* Ba3FeSbO7 (I4mm): the filling of voids (a learned potential's choice of filling) Li atoms taken up per formula unit 1
* NiGaO3 (P-1): the filling of voids (a learned potential's choice of filling) Li atoms taken up per formula unit 0.5
* Sr3Si2As4 (C2/c), element: Li: the filling of voids (r2SCAN) Li atoms taken up per formula unit 2
* V2NaO4 (C2/c): the filling of voids (a learned potential's choice of filling) Li atoms taken up per formula unit 1
* NiAsO3 (P1): the filling of voids (a learned potential's choice of filling) Li atoms taken up per formula unit 0.5
* MnMgO3 (R-3): the filling of voids (a learned potential's choice of filling) Li atoms taken up per formula unit 0.5